Simulation summary

* methyl-terminated amorphous SiO$_{2}$ with residual OH (2.8 Si-CH$_{3}$ and 1.4 OH per nm²), a model of SiOCH, tetrakis(dimethylamido)hafnium adsorbed on a full inhibitor layer of acetic acid (bound by AcOH + OH* → C2H3O2* + H2O; 0.7 per nm²), 1.45 nm² supercell, gas pressure 10 Pa: transition-state theory on HSE06-D3(BJ)//r²SCAN+rVV10 (remark: not checked against measurements; one patch of a glass that a learned potential made; the slab may have a lower form; with estimated vibrations) log10 of the equilibrium fractional coverage by the intact molecule, ignoring reactions (250 °C) -7.1